Compound & Space group & Method & Result \\
\hline
Na2LaHoTe4 & P2/m, No. 10 & r²SCAN+rVV10 & nearest-neighbour Ho–Te distance 3.08 Å; nearest-neighbour Na–Te distance 3.18 Å; nearest-neighbour La–Te distance 3.20 Å \\
Zr4FeCu3 & P4/mmm, No. 123 & DFT-r2SCAN & Js 0.10 T; spin polarization at the Fermi level 3 % \\